Calculated properties

With r2SCAN+rVV10, we obtain for GeSSe [#156] a density of states within about 0.4 eV of the Fermi level of 0.174 states/eV per atom.
Calculations on tantalum-site zirconium (Zr_Ta) in TaSi2 (tantalum disilicide) [#70] (doped with 12.5% zirconium) with GGA-PBE yield a density of states within about 0.4 eV of the Fermi level of 0.305 states/eV per atom.
With r2SCAN meta-GGA, we obtain for titanium-site tantalum (Ta_Ti) (site 2 of 3) in NbTi3C2 [#44] (doped with 16.7% tantalum) a density of states within about 0.4 eV of the Fermi level of 0.614 states/eV per atom.
Calculations on molybdenum-site manganese (Mn_Mo) in MoHfN2 [#187] (substitution level 1/9) with GGA-PBEsol yield a density of states within about 0.4 eV of the Fermi level of 0.479 states/eV per atom, a spin polarisation near the Fermi level of 2.23 %, a net spin moment of the cell of 4.708 μB and a largest spin moment on one atom of 3.632 μB.
Calculations on krutaite (copper diselenide) with GGA-PBEsol yield a density of states within about 0.4 eV of the Fermi level of 0.568 states/eV per atom.
Calculations on silicon-site aluminum (Al_Si) (next to 4 Ge) in Si3CGe2 [#119] (doped with 16.7% aluminum) with GGA-PBEsol (remark: doubtful) yield a density of states within about 0.4 eV of the Fermi level of 0.218 states/eV per atom.
Calculations on a neutral missing aluminum atom (v_Al) (site 1 of 2) in Al6YLa [#187] (supercell size: 48 atoms) with GGA-PBEsol yield a density of states within about 0.4 eV of the Fermi level of 0.395 states/eV per atom.
With revPBE, we obtain for BiSi3 [#229] a density of states within about 0.4 eV of the Fermi level of 0.489 states/eV per atom.